Calculated properties

| Formula | Symmetry | Theory | Result |
|---|---|---|---|
| ordered YTe₀.₂Se₀.₈ | No. 12 | r2SCAN+rVV10 | DOS at EF with SOC 0.48 per eV per atom |
| TaZn | No. 67 | DFT-r2SCAN | unscreened intraband plasma energy 5.39 eV; lowest principal unscreened plasma frequency 3.88 eV; energy of the lowest-lying plasmon 19.00 eV; plasmonic quality factor −ε1/ε2 at 633 nm 0.01; solar absorptance αs (opaque) 39 %; VLT (10 nm film) 22 % |